Crystal & Symmetry & Case & Functional & Result \\
\hline
rhombohedral Bi$_{2}$Se$_{3}$ & - & Nb$_{Bi}$ center & r2SCAN+rVV10 & nearest-neighbor Nb-Se distance (charge state +2) 2.54 Å; Nb dopant offset from the lattice site at q = +2 0.08 Å; nearest-neighbor Nb-Se distance (charge state +1) 2.58 Å; Nb dopant offset from the lattice site at q = +1 0.14 Å \\
orthorhombic GeSe & - & Nb$_{Ge}$ center & r2SCAN+rVV10 & nearest-neighbor Nb-Se distance (charge state +2) 2.63 Å; Nb dopant offset from the lattice site at q = +2 0.56 Å; nearest-neighbor Nb-Se distance (charge state +1) 2.60 Å; Nb dopant offset from the lattice site at q = +1 0.57 Å; nearest-neighbor Nb-Se distance (charge state 0) 2.64 Å; Nb dopant offset from the lattice site at q = 0 0.83 Å \\
tetragonal ordered Mg$_{0.5}$Zn$_{0.5}$Se & P-4m2, tetragonal & Nb$_{Mg}$ center, alloy with an ordered atomic arrangement & HSE06 & nearest-neighbor Nb-Se distance (charge state +3) 2.41 Å; Nb dopant offset from the lattice site at q = +3 0.01 Å; nearest-neighbor Nb-Se distance (charge state +2) 2.46 Å; Nb dopant offset from the lattice site at q = +2 0.01 Å \\